a-InGaZnO4 (cooling rate 270 K/ps), In atom (bonded to 5 O; 3.85 Å from the defect) at interstitial H (charge -1; as H on metal; nearest metals Ga at 1.6 Å, Zn at 2.3 Å, Zn at 2.5 Å, In at 3.1 Å and Ga at 3.1 Å) | DFT (r2SCAN) (remark: not checked against measurements; a learned potential made the glass; usually not the lowest form at this charge; without the cell's charged background, about 0.2 eV higher per unit of positive charge; with the core hole its sign may differ) | initial-state In 1s binding energy relative to the average for indium in the defect-free film 0.13 eV | In 1s binding energy shift without final-state effects, relative to the same atom in the absence of the defect -0.12 eV